Simulation summary

GaInFeMn in Pmmm, #47 ((010)-plane biaxial strain: -2%) was studied in LAK, where its DOS within ~0.2 eV of E_F equals 0.340 states/eV per atom, its average Fermi velocity equals 6.835 10⁵ m/s, its spin polarisation of the electronic states near the Fermi level equals -14.16 % and its maximum local spin moment equals 3.636 Bohr magnetons.

Ga2Pt2ScCa in P-3m1, #164 (at the lattice parameters of SrScPt2Ga2) was studied in SCAN+rVV10, where its DOS within ~0.2 eV of E_F equals 0.562 states/eV per atom.

Within DFT-r2SCAN, Ni5Ge in Cmmm, #65 is found to have a DOS within ~0.2 eV of E_F of 0.840 states/eV per atom, a spin polarisation of the electronic states near the Fermi level of -54.91 % and a maximum local spin moment of 0.488 Bohr magnetons.

Within DFT-r2SCAN, Ba2AuCuP2 in P-6m2 is found to have a DOS within ~0.2 eV of E_F of 0.136 states/eV per atom, a free-carrier plasma energy averaged over all directions of 1.620 eV, an in-plane Drude plasma frequency of 1.872 eV, a c-axis unscreened plasma energy of 0.928 eV, a directionally averaged resistivity–mean free path product of 86.74 10⁻¹⁶ Ω m² and a ρ_0λ within the basal plane of 67.87 10⁻¹⁶ Ω m².